First-principles data

With r2SCAN+rVV10, we obtain for Rb<sub>3</sub>AsSe<sub>16</sub> in Fd-3 a computed band gap of 1.3 eV. Calculations on Ba<sub>2</sub>SiAsP in Pmmn with r2SCAN+rVV10 yield a computed band gap of 0.0 eV. Calculations on CoTl<sub>2</sub>LiF<sub>6</sub> in Immm with HSE06 yield a computed band gap of 2.0 eV. With r²SCAN, we obtain for Zn<sub>2</sub>MgCuS<sub>4</sub> in I-42m a computed band gap of 0.0 eV. Calculations on MnMg<sub>2</sub>SrN<sub>4</sub> in Pmn2<sub>1</sub> with HSE06 yield a computed band gap of 1.3 eV. Calculations on Al<sub>2</sub>BiSbO<sub>8</sub> in Cmmm with HSE06 yield a computed band gap of 2.2 eV. With HSE06, we obtain for C<sub>12</sub>H<sub>7</sub>CuN<sub>6</sub>O<sub>2</sub> in P2<sub>1</sub> a computed band gap of 2.4 eV. With r²SCAN, we obtain for Ti4RhPd in P4/mmm a computed band gap of 0.0 eV. With HSE06, we obtain for YSrTlCl<sub>6</sub> in P-31c a computed band gap of 5.3 eV. Calculations on UPb<sub>2</sub>LiS<sub>5</sub> in Cmc2<sub>1</sub> with HSE06 yield a computed band gap of 1.6 eV. Calculations on FeNi in P4/nmm with HSE06 yield a computed band gap of 0.0 eV. With HSE06, we obtain for U<sub>2</sub>Co<sub>3</sub>O<sub>8</sub> in Pnnm a computed band gap of 3.7 eV.